Calculated properties

Within r2SCAN, Sc6Ga2N (Fm-3m) is found to have a formation energy of -0.85 eV per atom.
Within vdW-DF3-opt2, trigonal PbCdSTe (P3m1) is found to have a formation energy of -0.36 eV per atom.
tetragonal CaNi2Si2N (I4/mmm) was studied in r2SCAN (remark: without LO-TO splitting), where its highest zone-center phonon frequency equals 969 cm⁻¹.
Within mBEEF, tetragonal CuIn4AlTe8 (P-42m) (remark: doubtful: it includes the strain energy of another functional's geometry) is found to have a formation energy of -0.42 eV per atom.
Within HSE06, Cd3In2GaP3Se3 (Cm) (+0.8% biaxial strain in the (010) plane) is found to have a calculated smallest direct gap of 1.317 eV, an energy relative to the unstrained cell of 1.218 meV/atom and a mean in-plane stress, positive in tension of 0.928 GPa.
tetragonal CdAg (I4_1/amd) was studied in r²SCAN+SOC (remark: doubtful), where its mean Fermi velocity equals 13.41 10⁵ m/s.
Within rVV10, orthorhombic BN (Fmm2) (+2.25% shear, axes [001] and [100]) is found to have a lowest optical phonon at the zone centre (negative if imaginary) of 748.7 cm⁻¹.
Within r²SCANh, tetragonal SrAl2S4 (I422) is found to have a calculated band gap of 4.98 eV.
Within MACE-MPA-0 (machine-learned potential), trigonal AgAu2Cu9 (P-3m1) is found to have a formation energy of 0.01 eV per atom.
YRh2Sn (I4/mmm) was studied in PET-OMAD-S (machine-learned potential), where its lowest optical phonon at the zone centre (negative if imaginary) equals 120.3 cm⁻¹.
Within r2SCAN, Na2TaBiO6 (R3) is found to have a mean electron effective mass of 0.45 electron masses.
Within PET-MAD-S 1.6 (machine-learned potential), tetragonal ordered Sr0.75Ca0.25Br2 (I4/mmm) (ε_[001] = -1.5%, uniaxial) (remark: without LO-TO splitting) is found to have a highest zone-center phonon frequency of 164 cm⁻¹.
tetragonal Sc3Ru2Cd (P4/mmm) was studied in PBEsol, where its volume equals 17.7 Å³ per atom.
Within r²SCAN+SOC, V4SiSnC2 (P-6m2) (on the lattice of V4GaSnC2) is found to have a density of states within about 0.2 eV of the Fermi level of 0.705 states/eV per atom.
cubic Cs2KIrBr6 (Fm-3m) was studied in LAK, where its formation energy equals -1.56 eV per atom.
orthorhombic ordered Cd0.4Zn0.6S0.6Se0.4 (Imm2) ((010) plane strained biaxially by +1%) was studied in PBEsol (remark: without LO-TO splitting), where its highest zone-center phonon frequency equals 301 cm⁻¹.
Zr3TeSe2 (R32) was studied in PBEsol, where its bulk modulus equals 120 GPa.
K3BiSe4 (Cmmm) was studied in GAM (remark: doubtful: it relaxed to a cell whose proportions differ from the given one's by over 8%), where its density of states within about 0.2 eV of the Fermi level equals 1.077 states/eV per atom.
triclinic Al7P4SbAs2 (P1) was studied in BEEF-vdW (remark: doubtful), where its mean electron effective mass equals 0.34 electron masses.
Within HSE06, rhombohedral SrSnS2 (R-3m) (lattice parameters set to SrPbS2 values) is found to have a calculated smallest direct gap of 1.951 eV.
Sn4SSe2Te (C2/m) was studied in HISS, where its calculated band gap equals 0.00 eV.
2H-NbSe2 (P6_3/mmc) ((0001) plane strained biaxially by +3%) was studied in HSE06+D3(BJ), where its lowest optical phonon at the zone centre (negative if imaginary) equals 20.65 cm⁻¹.
tetragonal MnFeSi4 (P4/mmm) was studied in HSE06, where its net magnetic moment equals 0.18 μB per atom.
cubic Zn3Te2Cl2 (I2_13) was studied in PBEsol+D3, where its lowest optical phonon at the zone centre (negative if imaginary) equals 30.78 cm⁻¹.